According to DFT (r2SCAN), Nb2Co3Ir3 (#6) has a formation energy from the elements of -0.4 eV atom⁻¹.

According to DFT (r2SCAN), Pd14PtAg (#38) has a N(E_F) including spin-orbit coupling of 1.29 per eV per atom.

At the DFT (r2SCAN) level, ScBeB4 (Pbam) shows a computed band gap of 0.0 eV.

According to DFT (r2SCAN), Mg2Ir3Si (#65) has a N(E_F) including spin-orbit coupling of 0.18 per eV per atom and an atomisation energy per atom including spin-orbit effects of 5.12 eV atom⁻¹.

At the r²SCAN+rVV10 level, La6GeBi2Te3 (#12) shows a formation energy from the elements of -1.6 eV atom⁻¹.

According to hybrid DFT (HSE06), Sr3Co2O6 (#12) has a computed band gap of 2.5 eV.

According to DFT (r2SCAN), Ba2AuSn2 (C2/m) has a C11 of 54.2 GPa, a C12 of 27.0 GPa, a C13 of 16.7 GPa, a C22 of 61.6 GPa, a C23 of 31.9 GPa and a C33 of 62.2 GPa.

At the DFT (r2SCAN) level, Ni14RhPt (#38) shows a magnetic moment on the rhodium atom of 0.67 μ_B and a magnetic moment on the platinum atom of 0.32 μ_B.

At the DFT (r2SCAN) level, ScZrCSe (#164) shows a V/N of 16 Å³ per atom.

According to DFT (r2SCAN), RhPt (#141) has a V/N of 14 Å³ per atom.

At the r²SCAN+U+rVV10 level, Bi2FeF8 (C2/m) shows an energy above the ground-state hull of 50 meV/atom, a ρ of 7.95 g/cm3 and a formation energy E_f calculated with spin–orbit coupling (SOC) of -2.458 eV atom⁻¹.

At the DFT (r2SCAN) level, Sr3Cu2Al9 (#71) (remark: metallic, and in good metals electrons carry most of the heat) shows a ratio of bulk modulus to shear modulus of 1.37, a longitudinal sound velocity of 5.68 km s⁻¹, a shear sound velocity of 3.46 km s⁻¹, an average sound velocity of 3.82 km s⁻¹, a characteristic Debye temperature Θ of 414 K and a minimal lattice thermal conductivity (k_min) of 0.93 W m-1 K-1.

According to r²SCAN+rVV10, RbK2LaCl6 (R3) has a computed band gap of 5.4 eV.

At the DFT (r2SCAN) level, Ca6Mg23 (#225) shows a reflectivity at 450 nm of 79 %, a reflectivity at 550 nm of 80 %, a reflectivity at 633 nm of 80 % and a reflectivity at 650 nm of 80 %.

According to r²SCAN+U+rVV10, CsMn2InCl6 (#15) has a shortest Mn–Cl bond length of 2.32 angstrom, a shortest In–Cl bond length of 2.98 angstrom and a shortest Cs–Cl bond length of 3.46 angstrom.

According to DFT (r2SCAN), Zr5Ga2C3 (#166) has a compression modulus of 147 GPa.

At the r²SCAN+U+rVV10 level, RbTlMn2Br6 (C2/c) shows a Rb 4p electron count per atom (filled states) of 6.0, a VBM-referenced center of mass of the occupied Rb 4p partial DOS of -10.09 eV, a Tl 6s electron count per atom (filled states) of 2.0, a VBM-referenced center of mass of the occupied Tl 6s partial DOS of -3.44 eV, a Tl 6p electron count per atom (filled states) of 0.9 and a Mn 3d electron count per atom (filled states) of 5.2.

According to r²SCAN+rVV10, CaIr4Bi12 (Im-3) has an unscreened free-carrier plasma energy ħω_p of 2.18 eV, a lowest plasmon excitation energy of 14.64 eV, an absorptance averaged over the solar spectrum in the opaque limit of 42 %, a luminous transmittance T_lum for a 10 nm thin film of 15 % and an average interband dielectric loss factor ε″ over the 800–2500 nm band of 29.

At the r²SCAN+rVV10 level, WMo2Te4S2 (#156) shows an interband imaginary permittivity ε″ at 0.5 eV of 0.02, an interband imaginary permittivity ε″ at 0.75 eV of 0.02, an interband imaginary permittivity ε″ at 1 eV of 0.50, an interband imaginary permittivity ε″ at 1.25 eV of 1.0, an interband imaginary permittivity ε″ at 1.5 eV of 7.7 and an interband imaginary permittivity ε″ at 2 eV of 15.

According to DFT (r2SCAN), Y2CoZn (#38) has a ħω_p of 2.15 eV, a root-mean-square Fermi velocity of 2.50 ×10⁵ m/s, a figure of merit ρ_0λ of 28.8 ×10⁻¹⁶ Ω m², a minimum plasma frequency of 1.59 eV, a maximum Drude plasma frequency of 2.94 eV and a product of bulk resistivity and mean free path (ρ_0λ) along the optimal axis of 16.9 ×10⁻¹⁶ Ω m².

At the DFT (r2SCAN) level, LaPd5Ge2 (Immm) shows a reflectivity at 450 nm of 51 %, a reflectivity at 550 nm of 54 %, a reflectivity at 633 nm of 59 % and a reflectivity at 650 nm of 59 %.

At the r²SCAN+U level, NiGa2CrO6 (#15) shows a ħω_p of 0.23 eV, a root-mean-square Fermi velocity of 1.03 ×10⁵ m/s, a minimum plasma frequency of 0.14 eV, a maximum Drude plasma frequency of 0.34 eV, a product of bulk resistivity and mean free path (ρ_0λ) along the optimal axis of 549 ×10⁻¹⁶ Ω m² and a current spin polarization of 100 %.

At the DFT (r2SCAN) level, Tb2Pd2Sn (#127) shows a reflectivity at 450 nm of 46 %, a reflectivity at 550 nm of 47 %, a reflectivity at 633 nm of 50 % and a reflectivity at 650 nm of 50 %.

According to DFT (r2SCAN), the 121Sb Mössbauer spectrum of Mg2Cu2SbAs (#6) has a mean isomer shift δ with respect to InSb of 1.82 mm/s.